First-principles data

Crystal  Case  Functional  Remark  Length of the new O-Al bond in the product [Å]
a-Al₂O₃ with an OH site density of 7.2 sites/nm²  reaction C4H12NOSi* + H2O → C4H13NOSi + OH* at a full inhibitor layer of bis(dimethylamino)dimethylsilane (bound by SiMe2(NMe2)2 + H* → SiC4H12N* + C2H7N; 1.8 per nm²), 1.11 nm² cell  r²SCAN+rVV10  one patch of a glass that a learned potential made; the slab has a lower form  1.79